DFT results

DFT-r2SCAN run on ScNiAu2 in #119 finished: mean net atomic charge of Sc from Bader analysis = 1.66 e, mean net atomic charge of Ni from Bader analysis = -0.08 e, mean net atomic charge of Au from Bader analysis = -0.79 e
r²SCAN+rVV10 shifted to the HSE06 gap run on InSb3Se6 in P21/m finished: refractive index n (λ → ∞) = 3.59, high-frequency dielectric constant = 12.9, n at 589 nm = 4.30, long-wavelength Δn = 0.449, 589 nm birefringence = 0.806, photon energy hν at the 1 per micron onset of direct absorption = 0.68 eV
r²SCAN+rVV10 run on ordered W0.5Mo0.5S2 in #164 finished: average Bader volume per W atom = 12.7 Å^3, average Bader volume per Mo atom = 12.4 Å^3, average Bader volume per S atom = 20.9 Å^3
r²SCAN+rVV10 run on La6S5 in #12 finished: electron count per formula unit in the interstitial region = 0.23
DFT-r2SCAN run on SrMgAu2Si2 in P-3m1 finished: intensity reflection coefficient at 450 nm = 41 %, intensity reflection coefficient at 550 nm = 42 %, intensity reflection coefficient at 633 nm = 48 %, intensity reflection coefficient at 650 nm = 48 %
r²SCAN+rVV10 run on KPu3Cl8 in #221 finished: volume = 27.0 Å3/atom
DFT-r2SCAN run on Y2ZnSe in #63 finished: average Bader volume per Y atom = 17.4 Å^3, average Bader volume per Zn atom = 28.9 Å^3, average Bader volume per Se atom = 31.7 Å^3
r²SCAN+rVV10 run on K3Gd(C2O4)3·3H2O in #2 finished: stiffness coefficient c44 = 15.8 GPa, stiffness coefficient c55 = 16.6 GPa, stiffness coefficient c66 = 21.2 GPa, stiffness coefficient c14 = 4.5 GPa, stiffness coefficient c15 = 6.8 GPa, stiffness coefficient c16 = -1.1 GPa
DFT-r2SCAN run on Ca2Pt4AgSn3 in #115 finished: volume-normalised absorption cross-section of a small spherical particle in water over 400–700 nm = 27 μm²/μm³, volume-normalised absorption cross-section of a small spherical particle in water over 700–1350 nm = 5.9 μm²/μm³
DFT-r2SCAN run on Sc4CO in #74 finished: bare plasma frequency ω_pl = 2.83 eV, root-mean-square Fermi velocity = 2.72 ×10⁵ m/s, ρλ = 17.3 ×10⁻¹⁶ Ω m², minimum plasma frequency = 2.72 eV, max. plasma freq. = 2.94 eV, ρλ product along the best axis = 16.1 ×10⁻¹⁶ Ω m²
DFT-r2SCAN run on V5Cr in #65 finished: V_zz at the Cr nucleus = 0.14 ×10²¹ V/m², asymmetry parameter η of the Cr EFG tensor = 0.89, magnitude of e²qQ/h at the Cr site = 0.518 MHz, highest pure quadrupole resonance frequency of chromium = 0.291 MHz
DFT-r2SCAN run on Cu2Au7Al2 in Immm finished: width of the energy range where the principal components of Re ε differ in sign = 0.00 eV, average interband ε₂ between 800 and 2500 nm = 40
DFT-r2SCAN run on Pd7ZnSb2 in I4/mmm finished: imaginary part of the interband dielectric function at 3 eV = 10, imaginary part of the interband dielectric function at 5 eV = 5.2
DFT-r2SCAN run on ZrVCu in #38 finished: bare plasma frequency ω_pl = 1.98 eV, root-mean-square Fermi velocity = 1.55 ×10⁵ m/s, ρλ = 21.2 ×10⁻¹⁶ Ω m², minimum plasma frequency = 1.88 eV, max. plasma freq. = 2.06 eV, ρλ product along the best axis = 19.8 ×10⁻¹⁶ Ω m²
r²SCAN+rVV10 shifted to the HSE06 gap run on C38H18O12S2 in #2 finished: calculated E_onset − E_g = 0.06 eV, photon energy hν at the 10 per micron onset of direct absorption = 2.86 eV, α at 589 nm (direct transitions only) = 0.00 per μm, theoretical maximum power conversion efficiency of a 0.5 μm thick solar cell from direct absorption = 12.2 %
DFT-r2SCAN run on HfTi4Nb2 in #166 finished: slope of ln(magnetic moment) vs. ln(volume) = 2.25, inverse volume compressibility = 114 GPa